| Crystal | System | Method | Remark | Pt 4f7/2 binding energy (referenced to the Fermi level, calibrated to one measured line) [eV] | Pt 4f7/2 BE shift from the substrate signal [eV] | Initial-state Pt 4f7/2 chemical shift referenced to the substrate signal [eV] | Final-state term of ΔEB(Pt 4f7/2) relative to the substrate peak [eV] |
|---|---|---|---|---|---|---|---|
| uncovered (111) face of platinum | surface Pt atom (bonded to 9 Pt, and to C of the adsorbate; 0.2 Å above the adsorbate-free surface's top heavy atom; one of 3 alike) beside the adsorbed product of the step Ru(dmbd)(CO)3 → C9H9O3Ru* + H* (Ru(dmbd)(CO)3 dissociates at a C-H bond of one of the diene's methyls; dmbd = 2,3-dimethylbutadiene), coverage 0.94 × 10¹⁴ cm⁻² | r²SCAN ΔSCF on r²SCAN+rVV10 geometries | its lab check passed, but had no case like this; the program warned about the relaxation's electronic state; the product may have lower forms | 71.61 | 0.55 | 0.16 | 0.39 |